First-principles data

Within binary-encounter-Bethe (BEB) theory on Hartree-Fock orbitals with an ωB97M-V threshold, gaseous LuMe3 (name: trimethyllutetium) (remark: not checked against measurements; Hartree-Fock's electronic state may differ from DFT's) is found to have a ⟨σ_ion v⟩ for Maxwellian electrons at kT_e = 2 eV of 6.5e-16 m³/s, a ⟨σ_ion v⟩ for Maxwellian electrons at kT_e = 3 eV of 4.3e-15 m³/s, a ⟨σ_ion v⟩ for Maxwellian electrons at kT_e = 5 eV of 2.4e-14 m³/s and a ⟨σ_ion v⟩ for Maxwellian electrons at kT_e = 10 eV of 1.1e-13 m³/s.

The reaction Mo(CO)6 → Mo(CO)5* + CO* at a full inhibitor layer of butylamine (bound by BuNH2 → C4H10N* + ½ H2; 5.9 per nm²) on clean Mo(110) surface (1.54 nm² cell, gas at 10 Pa) was studied in transition-state theory on rev-vdW-DF2//r2SCAN+rVV10 (remark: not checked against measurements; from a constrained structure, not a true saddle; the inhibitors move aside, over an unknown barrier; the top may be a constrained point on the way into the layer; with estimated vibrations), where its activation energy for reaction out of the adsorbed state from the Arrhenius equation at 250 °C equals 3.56 eV, its base-10 logarithm of the unimolecular rate constant from the adsorbed state in s⁻¹ at 250 °C equals -24.9 and its log10 of the probability of reaction per gas-surface collision at 250 °C equals -39.5.

Within r2SCAN on r2SCAN+rVV10 geometries, the reaction Si-Si + H2 → Si-H + H-Si of one molecule with one Si-Si bond in amorphous hydrogenated silicon carbide (a-SiC:H) containing 42 at.% hydrogen (Si40C44H60 model) (at one 2.49 Å bond picked for a low product, with the attacked Si bonded to 3 C and 1 Si, and the leaving Si to 1 H, 2 C and 1 Si at angles of 96°, 107° and 119° to the bond) (remark: not checked against measurements; the glass is a bond-switching model) is found to have an energy of the molecular precursor state relative to the gas-phase molecule plus the empty glass of 1.24 eV.

Within HSE06, an O vacancy (charge +1; the missing O was bonded to 3 Ga; nearest metals Ga at 2.0 Å, Ga at 2.4 Å, Ga at 2.5 Å, Ga at 3.1 Å and Zn at 3.5 Å) in amorphous Ga-Zn mixed oxide with a molar Ga-to-Zn ratio of 5:1 (remark: not checked against measurements; a learned potential made the glass) is found to have an E(q) − [E(q+1) + E(q−1)]/2 (positive means charge state q is never stable) of 0.62 eV.

Within HSE06, a silicon-site vacancy in alpha-quartz SiO2 (No. 154) (net spin 1 μB at charge -1 and 0 μB at charge -2, in a metastable form at charge -1) (remark: one charge is never the lowest (negative U)) is found to have a double acceptor level (-1/-2) above Ev of 3.92 eV and a double acceptor level (-1/-2) below Ec of 3.90 eV.

The reaction PhPO3H2 → C6H6O3P* + H* (by C-H scission; PhPO3H2 = phenylphosphonic acid) on clean W(110) surface (1.13 nm² cell) was studied in RPBE//r2SCAN+rVV10 (remark: not checked against measurements), where its energy of the adsorbed products relative to the separated reactants equals -1.66 eV.

The etch step (*Si)3SiH + HF(g) + H2O(g) → (*Si)3SiF + H2(g) + H2O(g) (HF replacing H, with H2O as the proton's relay) on Si(111) whose top-layer Si atoms each carry one H (1.15 nm² cell) was studied in r2SCAN+rVV10, where its length of the newly formed Si-F bond in the product equals 1.62 Å.

an O vacancy with added 2 H near the interface of amorphous HfO2 on amorphous In3GaZn2O8 (6.4 Å into the amorphous In3GaZn2O8 from interface 1) was studied in HSE06 (remark: one site in one model; a lower structure may be missing; the passivant doesn't stay bonded at the defect; not checked against measurements), where its energy required to remove 2 H as free atoms, with EF at the VBM of amorphous In3GaZn2O8 equals 9.57 eV, its E_bind(2 H) referenced to free atoms, positive for binding, at EF = midgap of a-In3GaZn2O8 equals 7.30 eV and its total energy gain from adding 2 free H atoms, with the Fermi level at the bottom of the conduction band of amorphous In3GaZn2O8 equals 5.04 eV.

an interstitial O atom beneath the Cu(111) surface (the most weakly bound atom of an adsorbed layer of 15.8 O atoms/nm² (8 per cell), with the others left on the surface, most stable site 2.15 to 4.3 Å deep) was studied in BEEF-vdW on rescaled rev-vdW-DF2 geometries (remark: the same calculation in rev-vdW-DF2 missed its lab check on pure metals; metastable, as a structure with a displaced host atom lies over 1 eV lower; reference state: magnetic, but relaxed without spin; reference state: metastable, as a structure with a displaced host atom lies over 1 eV lower), where its E_rel with respect to O_ads equals -1.76 eV.

Within HSE06, interstitial O next to interstitial O in HfZrO4 (Pc) (polar orthorhombic phase, Hf and Zr in alternate (001) planes, charge +1, spin 1/2, about C1 symmetry, nucleus: O with 1 O at 1.32 Å, 1 Zr at 2.18 Å and 1 Hf at 2.19 Å, part of the defect and with the most spin) (remark: this charge is never the stable one; the sign means little, as η is near 1) is found to have a ¹⁷O quadrupolar coupling constant CQ of 13.1 MHz and an EFG asymmetry parameter η of 0.96.

Within B3LYP-D4/C-PCM with no outer waters, [Ce(C3H2O4)(H2O)8]+ in water (tricapped trigonal prismatic, doublet, ligand bound by 1 carboxyl O; ligand, in any protonation state: malonate) is found to have a bond distance between the cerium centre and the carboxyl O donor atom of 2.474 Å, a r_min(Ce–O_water) of 2.585 Å and a max. cerium–water bond length r(Ce–Ow) of 2.659 Å.

Within PBEsol + dilute-defect thermodynamics, a vanadium antisite on the silicon site in VSi2 (No. 180) (remark: not checked against measurements) is found to have an effective E_f of the defect in stoichiometric material at low T of 2.13 eV.

The reaction Mg* + 2 F* + 2 Hacac(g) → Mg vacancy + Mg(acac)2(g) + 2 HF(g) at a top Mg atom (originally bonded to 5 F) on (110) MgF2 (1.58 nm² cell) was studied in rev-vdW-DF2//r2SCAN+rVV10 (remark: r2SCAN+rVV10 missed its lab check on which materials etch), where its net reaction energy per atom removed equals 4.08 eV.

The reaction Si-N + H2S → Si-SH + H-N of one molecule with one Si-N bond in glassy Si3N4 (at one 1.65 Å bond picked for a low transition state and for a low product, with the attacked Si bonded to 4 N, and the leaving N to 3 Si at angles of 118° and 132° to the bond) was studied in PBE0-D3(BJ) on r2SCAN+rVV10 geometries (remark: a learned potential made the glass), where its theoretical E_LUMO − E_HOMO at Γ for the starting cell without the molecule equals 4.89 eV.

Within HSE06 on r2SCAN geometries, As on P's site at the coherent twin boundary on (111) in InP (No. 216) (a rotation twin, charge 0) (remark: not checked against measurements) is found to have an E_seg at the site nearest the fault plane, negative for binding of -0.001 eV.

Within PBE0-D3(BJ)//ωB97X-D3(BJ), the gas-phase dissociative electron attachment e⁻ + TiCp2Cl → TiCpCl + Cp⁻ (remark: not checked against measurements) is found to have a thermodynamic threshold energy at 0 K of 1.84 eV.